Formula  Space group  System  Method  Remark  Result
ditellurium chloride  No. 63  -  HSE06  -  calculated band gap 0.44 eV
CaCd2  No. 227  -  r2SCAN  -  width of the hyperbolic range of photon energy 0.00 eV; chroma C* 9; lightness L* 90; redness a* -7; yellowness b* 6; least plasma energy over polarisations 5.90 eV
Nb6Cu5Ga2  No. 19  -  r2SCAN  -  magnetic moment 0.00 μB/atom
Li2PdPt  Pnma  -  r2SCAN+rVV10  -  formation energy -0.49 eV/atom
MgZnO2  Pna21  -  r2SCAN  -  formation energy -2.25 eV/atom
KRhO2  No. 166  -  r2SCAN  -  electron effective mass 1.26 m_e
Li4Hg3Sn  No. 229  -  r2SCAN  -  calculated band gap 0.00 eV
lanthanum sulfobromide  No. 14  -  r2SCAN  -  static dielectric constant 11.9
K2LiCuTe2  No. 115  -  r2SCAN+rVV10  -  formation energy -0.94 eV/atom
Li2Ca3AgSb3  Amm2  -  r2SCAN  -  density-of-states mass of the electrons 0.58 mₑ; electron mass in the lightest direction 0.16 mₑ; electron mass in the heaviest direction 1.67 mₑ; electrons' distance to the next band at their edge 0.87 eV; density-of-states mass of the holes 0.33 mₑ; hole mass in the lightest direction 0.14 mₑ
NaAuSe  No. 67  -  r2SCAN+rVV10  -  static dielectric constant 8.1
GaSiS  No. 166  -  HSE06  -  calculated band gap 1.87 eV
stannous chlorofluoride  No. 11  -  r2SCAN+rVV10  -  magnetic moment 0.00 μB/atom
gallium antimonate  No. 65  -  r2SCAN+rVV10  -  calculated band gap 1.97 eV
3R β-indium sesquiselenide  -  -  r2SCAN with spin-orbit coupling  -  inversion energy by r2SCAN (negative if inverted) 0.66 eV
BaY2Si3O10  No. 123  -  r2SCAN  -  magnetic moment 0.00 μB/atom
AgIn2Te3I  Cm  temperature: 300  Boltzmann equation in PET-MAD, on a structure that the potential relaxed and DFT didn't  -  mean lattice thermal conductivity at 300 K by the Boltzmann equation in a learned potential 1.16 W/(m K); lattice thermal conductivity in its best direction at 300 K by the Boltzmann equation in a learned potential 1.73 W/(m K); lattice thermal conductivity in its worst direction at 300 K by the Boltzmann equation in a learned potential 0.68 W/(m K); ratio of the best direction's lattice thermal conductivity to the worst's at 300 K by the Boltzmann equation in a learned potential 2.53; mean lattice thermal conductivity with one isotope of each element at 300 K by the Boltzmann equation in a learned potential 1.16 W/(m K); mean width of the phonons, as a share of their frequency, at 300 K by the Boltzmann equation in a learned potential 3.5 %
HoAl3SiC4  No. 156  -  r2SCAN  4f moments left out  magnetic moment 0.00 μB/atom
RbAlH4  No. 216  -  HSE06  -  calculated least direct gap 6.36 eV
AgSrTeF  No. 129  -  r2SCAN+rVV10  -  density 6.38 g/cm³; energy above competing phases -25 meV/atom; cohesive energy 4.30 eV/atom
Dy2Sc3S6  No. 15  -  r2SCAN  -  bulk modulus 85 GPa
NaSn2  No. 191  -  r2SCAN  -  width of the clear window above the lowest plasmon 0.10 eV; width of the hyperbolic range of photon energy 0.02 eV; chroma C* 1; lightness L* 90; redness a* -1; yellowness b* 1
NaNbTe2  No. 160  gap: HSE06, wavelength: 1064, thickness: 500  r2SCAN+rVV10 with independent particles and HSE06's gap, where absorption reaches 1 per μm  by direct transitions alone, 0.32 eV above the indirect gap  photon energy at which absorption reaches 1 per μm 1.19 eV
beta-Al2TiO5  Cmcm  -  HSE06  -  calculated least direct gap 5.01 eV